Calculated properties

LaNbO$_{4}$ [Pmn2$_{1}$, No. 31] by LAK (remark: doubtful: it includes the strain energy of another functional's geometry) → formation energy -3.16 eV per atom
RuPdAl$_{2}$ [P4/mmm, No. 123] by PBE (remark: doubtful: it includes the strain energy of another functional's geometry) → formation energy -0.80 eV per atom
Ta$_{4}$HfNbC$_{2}$N$_{4}$ [P3m1, No. 156] by PBEsol (remark: doubtful: it includes the strain energy of another functional's geometry) → formation energy -0.98 eV per atom
B2 NiMn [Pm-3m, No. 221] by PBE → formation energy -0.04 eV per atom
hexagonal WN [P-6m2, No. 187] by PBEsol → formation energy -0.30 eV per atom [observed: formation enthalpy -24.5 kJ/mol, or -0.127 eV/atom (δ, WC-type, 298 K)]
TaSiC$_{2}$ [P3m1, No. 156], P3m1 configuration, 25% heteroatomic pairs by RPBE (remark: doubtful: it includes the strain energy of another functional's geometry) → formation energy -0.03 eV per atom
Ba$_{2}$SrZrTi$_{2}$O$_{9}$ [Cmmm, No. 65] by PBE → formation energy -3.13 eV per atom
NaNi$_{3}$GeSi [Imm2, No. 44] by PBE → formation energy -0.32 eV per atom
WSnS4 [P-3m1] by r²SCAN (remark: doubtful: it includes the strain energy of another functional's geometry) → formation energy -0.45 eV per atom
InB$_{7}$N$_{6}$P$_{2}$ [Cm, No. 8] by PBE+D3(BJ) → formation energy -0.33 eV per atom
MoTi$_{2}$Al$_{6}$ [C222, No. 21] by PET-OMat-S (machine-learned potential) → formation energy -0.18 eV per atom
MoSiC$_{2}$ [P6$_{3}$mc, No. 186] by revPBE (remark: doubtful: it includes the strain energy of another functional's geometry) → formation energy 0.27 eV per atom
SrPbTi$_{2}$S$_{6}$ [P4/mmm, No. 123] by AM05 (remark: doubtful: it includes the strain energy of another functional's geometry) → formation energy -1.29 eV per atom
Bi2InSbSe6, sheet by PET-OMAD-S (machine-learned potential) → formation energy -0.36 eV per atom
In$_{6}$PAs$_{5}$ [Pm, No. 6] by PBEsol → formation energy -0.20 eV per atom
In$_{2}$Ga$_{2}$SeTe$_{3}$ [Fmm2, No. 42] by r²SCAN (remark: doubtful: it includes the strain energy of another functional's geometry) → formation energy -0.39 eV per atom
Ti$_{5}$Nb$_{2}$NiSi$_{8}$ [Pm, No. 6] by PET-OMat-S (machine-learned potential) → formation energy -0.61 eV per atom
NbTa$_{2}$C$_{3}$ [P-3m1, No. 164] by PBE → formation energy -0.65 eV per atom
K3TaNb2O9 [P4/mmm] by PBEsol → formation energy -2.68 eV per atom
B1 ZnS by r²SCAN → formation energy -0.67 eV per atom [observed: ZnS (phase not stated): formation enthalpy -202.9 kJ/mol, or -1.051 eV/atom (298 K)]
HfAgSn [P-62m, No. 189] by PBEsol → formation energy -0.16 eV per atom
TaNbC2 [P-3m1] by r²SCAN → formation energy -0.36 eV per atom
SrTaZn$_{4}$Sb$_{4}$ [P2/m, No. 10] by MACE-MPA-0 (machine-learned potential) → formation energy -0.10 eV per atom
Ta5NbC3N3 [Imm2] by PBEsol → formation energy -0.81 eV per atom
LaRh$_{3}$B$_{2}$ [P6/mmm, No. 191] by r²SCAN → formation energy -0.72 eV per atom
ordered Ge$_{0.75}$Si$_{0.25}$O$_{2}$ [C2/m, No. 12] by MS2 (remark: doubtful: it includes the strain energy of another functional's geometry) → formation energy -2.04 eV per atom
Y4Sb2Te3 [P-43m] by PET-OMat-S+D3(BJ) (machine-learned potential) → formation energy -0.68 eV per atom
In3GaTe2Se2 [P3m1] by PET-OMAD-S+D3(BJ) (machine-learned potential) → formation energy -0.32 eV per atom
TiSiC$_{2}$ [P3m1, No. 156] by PET-OMat-S (machine-learned potential) → formation energy -0.11 eV per atom
AuSbP2O7 [C2] by PBEsol → formation energy -1.62 eV per atom
delafossite CuAlO$_{2}$ [R-3m, No. 166] by PBEsol → formation energy -2.12 eV per atom
SnC [R3m] by PBEsol → formation energy 0.75 eV per atom